the reaction SiHF* → SiF* + H* on Co/Si-terminated CoSi2(110) by harmonic transition-state theory on rev-vdW-DF2 (remark: this method missed its lab check on barriers) -> log10 of the rate constant of the forward reaction in s⁻¹ at 200 °C 10.5, log10 of the rate constant of the forward reaction in s⁻¹ at 300 °C 10.9, log10 of the rate constant of the forward reaction in s⁻¹ at 400 °C 11.1, log10 k_b (s⁻¹ per site, unit coverages) at 300 °C 7.1
Ni(tmeda)Cl₂* + AlH₃* → Ni(tmeda)Cl* + AlH₃Cl* on Al-terminated Ni₂Al₃(101̄1), tmeda: tetramethylethylenediamine by harmonic transition-state theory on rev-vdW-DF2 (remark: this method missed its lab check on barriers; an earlier saddle may be higher) -> log10 of the forward rate constant in s⁻¹ at 200 °C, per site at unit coverages 6.3, log10 of the forward rate constant in s⁻¹ at 300 °C, per site at unit coverages 7.5, log10 of the forward rate constant in s⁻¹ at 400 °C, per site at unit coverages 8.3, log10 k_b (s⁻¹ per site, unit coverages) at 300 °C 4.2
reaction Ru(C2H5)Cp(CO)2* + O* → Ru(C2H4)Cp(CO)2* + OH* on Ru(10-11) by harmonic transition-state theory on r²SCAN+rVV10//rev-vdW-DF2 (remark: the same calculation in rev-vdW-DF2 missed its lab check on barriers; the barrier may be far too high, as the path may not begin at the reactant's lowest pose; only an estimate, as no saddle converged; further bonds break past the saddle) -> log10 of the forward rate constant in s⁻¹ at 200 °C, per site at unit coverages 0.7, log10 of the forward rate constant in s⁻¹ at 300 °C, per site at unit coverages 2.8, log10 of the forward rate constant in s⁻¹ at 400 °C, per site at unit coverages 4.3
the reaction Si2Cl6* → 2 SiCl3* on Si-terminated NbSi2(10-12) precovered with 13.7 F per nm², 1.53 nm² cell by harmonic transition-state theory on rev-vdW-DF2 (remark: this method missed its lab check on clean surfaces' barriers; the surface itself rearranges; the barrier may be too high, as the path starts above the reactants' lowest state; the layer rearranges into a higher form than its reference, and a lower one may exist; may include a further rebuilding of the surface; no saddle, and the path may rise further; may be too fast, as any rise to the separated fragments isn't counted) -> log10 of the rate constant of the forward reaction in s⁻¹ at 200 °C -21.4, log10 of the rate constant of the forward reaction in s⁻¹ at 300 °C -15.2, log10 of the rate constant of the forward reaction in s⁻¹ at 400 °C -10.9
reaction Hf(N(CH3)2)(NH3)(Cp)* → Hf(NH3)(Cp)* + N(CH3)2* on Hf/N-terminated HfN(100) by harmonic transition-state theory on rev-vdW-DF2 (remark: this method missed its lab check on barriers) -> log10 of the rate constant of the forward reaction in s⁻¹ at 200 °C 2.6, log10 of the rate constant of the forward reaction in s⁻¹ at 300 °C 4.6, log10 of the rate constant of the forward reaction in s⁻¹ at 400 °C 6.0, log10 k_b (s⁻¹ per site, unit coverages) at 300 °C 6.4
reaction Ir(CH2CHCHCH2)(Cp)* + O* → Ir(cyclo[CCHCHCHCH])(CH2CHCHCH2)* + OH* on Ir(211) precovered with 7.7 O per nm², 1.82 nm² surface supercell by harmonic transition-state theory on rev-vdW-DF2 (remark: this method missed its lab check on clean surfaces' barriers; may be too fast, as any rise to the separated fragments isn't counted) -> log10 of the forward rate constant in s⁻¹ at 200 °C, per site at unit coverages 4.6, log10 of the forward rate constant in s⁻¹ at 300 °C, per site at unit coverages 6.0, log10 of the forward rate constant in s⁻¹ at 400 °C, per site at unit coverages 6.9
reaction Cu(hfac)2* → Cu(hfac)* + hfac* on Al-terminated θ-CuAl2(001) precovered with 21.9 Cu per nm², 1.83 nm² cell, hfac: hexafluoroacetylacetonate by harmonic transition-state theory on rev-vdW-DF2 (remark: this method missed its lab check on clean surfaces' barriers; the surface itself rearranges; the layer rearranges into a lower form than its reference; it may split as it lands; counts from the reactant's rearranged layer; the layer is metastable; only an estimate, as no saddle converged; may be too fast, as any rise to the separated fragments isn't counted) -> log10 of the rate constant of the forward reaction in s⁻¹ at 200 °C 7.5, log10 of the rate constant of the forward reaction in s⁻¹ at 300 °C 8.4, log10 of the rate constant of the forward reaction in s⁻¹ at 400 °C 8.9
the reaction SiH2Cl2* → SiHCl2* + H* on Si-terminated PtSi(011) (axes b < a < c) precovered with 17.7 Pt per nm², 1.58 nm² cell by harmonic transition-state theory on optB88-vdW//rev-vdW-DF2 (remark: the same calculation in rev-vdW-DF2 missed its lab check on clean surfaces' barriers; an adsorbed state may be short-lived; it may split as it lands) -> log10 of the rate constant of the forward reaction in s⁻¹ at 200 °C 11.7, log10 of the rate constant of the forward reaction in s⁻¹ at 300 °C 11.8, log10 of the rate constant of the forward reaction in s⁻¹ at 400 °C 11.9
the reaction CH3CH* → CH3* + CH* on Al/Cu-terminated η2-CuAl(001) (axes b < c < a) by harmonic transition-state theory on optB88-vdW//rev-vdW-DF2 (remark: the same calculation in rev-vdW-DF2 missed its lab check on barriers) -> log10 of the rate constant of the forward reaction in s⁻¹ at 200 °C -9.1, log10 of the rate constant of the forward reaction in s⁻¹ at 300 °C -5.2, log10 of the rate constant of the forward reaction in s⁻¹ at 400 °C -2.4, log10 k_b (s⁻¹ per site, unit coverages) at 300 °C -6.8
splitting of surface-bound SiCl₂CH₃ into surface-bound SiClCH₃ and one chlorine adatom on the nickel/silicon-terminated (010) face of NiSi (b the shortest axis, c the longest) by harmonic transition-state theory on r²SCAN+rVV10//rev-vdW-DF2 (remark: the same calculation in rev-vdW-DF2 missed its lab check on barriers) -> log10 of the rate constant of the forward reaction in s⁻¹ at 200 °C 8.7, log10 of the rate constant of the forward reaction in s⁻¹ at 300 °C 9.4, log10 of the rate constant of the forward reaction in s⁻¹ at 400 °C 9.9, log10 k_b (s⁻¹ per site, unit coverages) at 300 °C 2.7
the reaction CH3CH(CH3)OH* → CH3CH(CH3)O* + H* on Rh(111) precovered with 1.9 (Cp) per nm², 1.57 nm² cell by harmonic transition-state theory on optB88-vdW//rev-vdW-DF2 (remark: the same calculation in rev-vdW-DF2 missed its lab check on clean surfaces' barriers; may be too fast, as any rise to the separated fragments isn't counted) -> log10 of the rate constant of the forward reaction in s⁻¹ at 200 °C 8.2, log10 of the rate constant of the forward reaction in s⁻¹ at 300 °C 8.9, log10 of the rate constant of the forward reaction in s⁻¹ at 400 °C 9.5
surface step Al(CH₃)₂* + NiCl₂* → Al(CH₃)₂Cl* + NiCl* on the aluminum-terminated (100) face of NiAl by harmonic transition-state theory on optB88-vdW//rev-vdW-DF2 (remark: the same calculation in rev-vdW-DF2 missed its lab check on barriers; close to its periodic image, so may depend on the cell's size; further bonds break past the saddle) -> log10 of the forward rate constant in s⁻¹ at 200 °C, per site at unit coverages 8.2, log10 of the forward rate constant in s⁻¹ at 300 °C, per site at unit coverages 9.0, log10 of the forward rate constant in s⁻¹ at 400 °C, per site at unit coverages 9.5, log10 k_b (s⁻¹ per site, unit coverages) at 300 °C 8.9
dissociation of adsorbed Si₃H₈ into adsorbed SiH₃SiHSiH₃ and H on Co/Si-terminated CoSi(100) with 8.5 preadsorbed Cl atoms per nm², 1.17 nm² surface supercell by harmonic transition-state theory on r²SCAN+rVV10//rev-vdW-DF2 (remark: the same calculation in rev-vdW-DF2 missed its lab check on clean surfaces' barriers; the surface itself rearranges; it may split as it lands; the layer rearranges into a higher form than its reference, and a lower one may exist; the barrier may be too low, as DFT didn't follow the whole path; the slab's lower magnetic state isn't used) -> log10 of the rate constant of the forward reaction in s⁻¹ at 200 °C -2.7, log10 of the rate constant of the forward reaction in s⁻¹ at 300 °C -0.5, log10 of the rate constant of the forward reaction in s⁻¹ at 400 °C 1.2
CH₃CH* + O* → CH₃C* + OH* on Pt(111) by harmonic transition-state theory on RPBE//rev-vdW-DF2 (remark: the path may rise further; only an estimate, as no saddle converged) -> log10 of the forward rate constant in s⁻¹ at 200 °C, per site at unit coverages 1.0, log10 of the forward rate constant in s⁻¹ at 300 °C, per site at unit coverages 3.1, log10 of the forward rate constant in s⁻¹ at 400 °C, per site at unit coverages 4.5, log10 k_b (s⁻¹ per site, unit coverages) at 300 °C -4.9
reaction CO* → C* + O* on Al/Co-terminated CoAl(110) precovered with 6.6 AlCl per nm², 0.91 nm² surface supercell by harmonic transition-state theory on rev-vdW-DF2 (remark: this method missed its lab check on clean surfaces' barriers) -> log10 of the rate constant of the forward reaction in s⁻¹ at 200 °C -10.0, log10 of the rate constant of the forward reaction in s⁻¹ at 300 °C -6.2, log10 of the rate constant of the forward reaction in s⁻¹ at 400 °C -3.5, log10 k_b (s⁻¹ per site, unit coverages) at 300 °C -0.5
the reaction MoO2Cl2* → MoOCl2* + O* on Mo(110) precovered with 3.6 C2H5 per nm², 1.12 nm² cell by harmonic transition-state theory on rev-vdW-DF2 (remark: this method missed its lab check on clean surfaces' barriers; the layer rearranges into a higher form than its reference, and a lower one may exist; it may split as it lands; may be too fast, as any rise to the separated fragments isn't counted) -> log10 of the rate constant of the forward reaction in s⁻¹ at 200 °C 11.6, log10 of the rate constant of the forward reaction in s⁻¹ at 300 °C 11.7, log10 of the rate constant of the forward reaction in s⁻¹ at 400 °C 11.9
reaction Co(cyclo[CCHCHCHCH])(Cp)* → Co(Cp)* + cyclo[CCHCHCHCH]* on Co(0001) by harmonic transition-state theory on rev-vdW-DF2 (remark: this method missed its lab check on barriers; an adsorbate's ring lies on the surface, and has nearly left its metal; the saddle has no imaginary mode on a rigid slab) -> log10 of the rate constant of the forward reaction in s⁻¹ at 200 °C 4.9, log10 of the rate constant of the forward reaction in s⁻¹ at 300 °C 6.3, log10 of the rate constant of the forward reaction in s⁻¹ at 400 °C 7.4
the reaction Al(CH3)2Cl* → Al(CH3)2* + Cl* on Al-terminated γ-TiAl(110) precovered with 4.4 N(CH3)2 per nm², 1.37 nm² cell by harmonic transition-state theory on r²SCAN+rVV10//rev-vdW-DF2 (remark: the same calculation in rev-vdW-DF2 missed its lab check on clean surfaces' barriers; the saddle has no imaginary mode on a rigid slab; the layer rearranges into a higher form than its reference, and a lower one may exist; the slab's lower magnetic state isn't used; may be too fast, as any rise to the separated fragments isn't counted) -> log10 of the rate constant of the forward reaction in s⁻¹ at 200 °C 1.4, log10 of the rate constant of the forward reaction in s⁻¹ at 300 °C 2.8, log10 of the rate constant of the forward reaction in s⁻¹ at 400 °C 3.8, log10(reaction probability per collision from the gas) at 300 °C, site blocking by the layer ignored -9.5
the reaction Ni(C2H4)Cl* → NiCl* + C2H4* on Ni(111) by harmonic transition-state theory on optB88-vdW//rev-vdW-DF2 (remark: the same calculation in rev-vdW-DF2 missed its lab check on barriers) -> log10 of the rate constant of the forward reaction in s⁻¹ at 200 °C 7.1, log10 of the rate constant of the forward reaction in s⁻¹ at 300 °C 7.9, log10 of the rate constant of the forward reaction in s⁻¹ at 400 °C 8.5, log10 k_b (s⁻¹ per site, unit coverages) at 300 °C 11.3
RuAl(110) surface reaction H₂O(ad) + O(ad) → 2 OH(ad) (Al/Ru termination) by harmonic transition-state theory on optB88-vdW//rev-vdW-DF2 (remark: the same calculation in rev-vdW-DF2 missed its lab check on barriers) -> log10 of the forward rate constant in s⁻¹ at 200 °C, per site at unit coverages 9.7, log10 of the forward rate constant in s⁻¹ at 300 °C, per site at unit coverages 10.0, log10 of the forward rate constant in s⁻¹ at 400 °C, per site at unit coverages 10.2, log10 k_b (s⁻¹ per site, unit coverages) at 300 °C 7.4
the reaction WCl6* → WCl5* + Cl* on Si-terminated tetragonal WSi2(112) precovered with 3.2 N(CH3)2 per nm², 1.24 nm² cell by harmonic transition-state theory on r²SCAN+rVV10//rev-vdW-DF2 (remark: the same calculation in rev-vdW-DF2 missed its lab check on clean surfaces' barriers; it may split as it lands; may be too fast, as any rise to the separated fragments isn't counted) -> log10 of the rate constant of the forward reaction in s⁻¹ at 200 °C 12.0, log10 of the rate constant of the forward reaction in s⁻¹ at 300 °C 12.1, log10 of the rate constant of the forward reaction in s⁻¹ at 400 °C 12.1
CH₃CHI(ads) → CH₂CHI(ads) + H(ads) on the Cu(111) surface by harmonic transition-state theory on RPBE//rev-vdW-DF2 (remark: only an estimate, as no saddle converged; further bonds break past the saddle) -> log10 of the rate constant of the forward reaction in s⁻¹ at 200 °C -2.3, log10 of the rate constant of the forward reaction in s⁻¹ at 300 °C 0.3, log10 of the rate constant of the forward reaction in s⁻¹ at 400 °C 2.2, log10 k_b (s⁻¹ per site, unit coverages) at 300 °C 3.4
Al–Br bond cleavage in surface-bound Al(CH₃CH(CH₂)CH₃)2Br, giving adsorbed Al(CH₃CH(CH₂)CH₃)2 and adsorbed Br, on Al-terminated D023 ZrAl₃(110) by harmonic transition-state theory on RPBE//rev-vdW-DF2 (remark: a lower path, on which other bonds change too, may exist) -> log10 of the rate constant of the forward reaction in s⁻¹ at 200 °C 10.7, log10 of the rate constant of the forward reaction in s⁻¹ at 300 °C 11.0, log10 of the rate constant of the forward reaction in s⁻¹ at 400 °C 11.2, log10 k_b (s⁻¹ per site, unit coverages) at 300 °C 7.9, reactive sticking coefficient at 300 °C (log10) -6.5
reaction AlH3(N(CH3)3)* → AlH2(N(CH3)3)* + H* on Al-terminated Al3Ti(110) precovered with 17.1 Al per nm², 1.4 nm² surface supercell by harmonic transition-state theory on optB88-vdW//rev-vdW-DF2 (remark: the same calculation in rev-vdW-DF2 missed its lab check on clean surfaces' barriers; the saddle has no imaginary mode on a rigid slab; may be too fast, as any rise to the separated fragments isn't counted) -> log10 of the rate constant of the forward reaction in s⁻¹ at 200 °C 10.9, log10 of the rate constant of the forward reaction in s⁻¹ at 300 °C 11.3, log10 of the rate constant of the forward reaction in s⁻¹ at 400 °C 11.6, reactive sticking coefficient at 300 °C (log10) -0.1